compound	functional	remark	energy at the lower step edge relative to the terrace [eV]
single adatom of Hf at a step of type A (square microfacet) on Pd(111)	r2SCAN+rVV10	the adatom is metastable, as it's lower once it enters or rearranges the surface; the slab's magnetism may be an artefact	-1.484
single Al atom adsorbed at the B step edge (triangular microfacet) of Hf(0001)	DFT-PBEsol	-	-0.733
single adatom of Cr at a step of type A (square microfacet) on Rh(111)	r2SCAN+rVV10	the slab's magnetism may be an artefact	-0.980
single Au atom adsorbed at the B step edge (triangular microfacet) of Re(0001)	DFT-PBEsol	-	-0.497